Simulation summary

[PBE0-D3(BJ)/SMD//B3LYP-D4] aqueous H2O2 oxidation of the Si–H bond of SiH2(NH2)–H as a molecular model of hydrogen-rich nitride or polysilazane, 3 additional explicit water molecules, 1 M etchant, stepwise oxidation (remark: this method missed its lab check): G(reactant complex) − G(separated reactants) at 25 °C = 11.3 kJ/mol, ΔG(separated reactants → intermediate adduct) at 25 °C = -23.6 kJ/mol, free energy of the second transition state (formation of the H-O bond with cleavage of the Si-H and O-O bonds) with respect to the isolated reactants at 25 °C = 53.8 kJ/mol, Gibbs free energy change from the separated reactants to the product complex at 25 °C = -443.8 kJ/mol
[r2SCAN] amorphous GaZnO_x (Ga/Zn = 1/2), Zn atom (neighbours O at 1.96, 2.07 and 2.09 Å; H at 1.82 Å; nearest metal Zn at 2.66 Å; 1.48 Å from the defect) at an O vacancy holding one H (charge 0; as H on metal; the missing O was bonded to 4 Zn; nearest metals Zn at 1.5 Å, Zn at 1.6 Å, Zn at 1.8 Å, Zn at 2.4 Å and Zn at 3.5 Å) (remark: a learned potential made the glass; this form is never the stable one in HSE06): s-channel spin population in the atom's projector augmented-wave sphere = 0.017 electrons, p component of the local spin magnetization in the PAW sphere = 0.033 electrons, l = 2 spin population in the atom's PAW augmentation sphere = 0.026 electrons
[PBEsol] pristine Ge(100) in the p(2×2) asymmetric-dimer structure, band of the rock of CH3 bonded to N (mixed with the rock of CH3 bonded to C; the lower in wavenumber of 2 such; 4 modes per cell) at the reacting site after the step Hf(NEtMe)4 → Hf(NEtMe)3* + NEtMe*, slab model with a cell area of 1.3 nm² (remark: not checked against measurements; another conformer than in r2SCAN+rVV10; the product may have lower forms): IR band intensity per simulation cell (electric field along the surface normal) = 2.6 km/mol
[G0W0@ωB97X-D3(BJ)//ωB97X-D3(BJ)] gaseous 2-C5F8, name: octafluoro-2-pentyne: binding energy of occupied level 1, counted from the highest, with levels of like energy grouped = 12.7 eV, binding energy of occupied level 2, counted from the highest, with levels of like energy grouped = 14.3 eV, binding energy of occupied level 3, counted from the highest, with levels of like energy grouped = 15.8 eV, binding energy of occupied level 4, counted from the highest, with levels of like energy grouped = 16.1 eV, binding energy of occupied level 5, counted from the highest, with levels of like energy grouped = 16.6 eV, binding energy of occupied level 6, counted from the highest, with levels of like energy grouped = 17.1 eV